First-principles data

Task: estimate the r2SCAN meta-GGA result for an extra Y atom in amorphous SiO2 with one OH group per six Si (charge state q = 0, lowest-energy site per supercell, averaged over supercells) (remark: the glass is a bond-switching model).
Answer: Bader charge of Y 2.03 e and net spin moment 1 μB

Q: What does r2SCAN meta-GGA give for La on Hf's site next to Y on Hf's site in HfZrO4 (Pc) (polar orthorhombic phase, Hf and Zr in alternate (001) planes, charge 0, atom: Y with 8 O at 2.10 to 2.60 Å, part of the defect)?
A: The Bader charge of Y (ground state) is 2.22 e.

Q: What does r2SCAN meta-GGA give for a pair made of nitrogen incorporated on the oxygen sublattice and aluminum incorporated on the yttrium sublattice in bixbyite Y2O3 (q = -1, 6-fold coordinated Y site, host Y–O bond lengths 2.25–2.33 Å)?
A: The Bader charge of Y (one atom 3.0 Å from the defect's centre) is 2.15 e, the Bader charge of Y (one atom 3.6 Å from the defect's centre) is 2.19 e, the Bader charge of O (mean over 2 atoms 3.6 Å from the defect's centre) is -1.47 e, the Bader charge of O (one atom 3.8 Å from the defect's centre) is -1.47 e, the Bader charge of Y (one atom 3.8 Å from the defect's centre) is 2.19 e and the Bader charge of Y (one atom 3.9 Å from the defect's centre) is 2.20 e.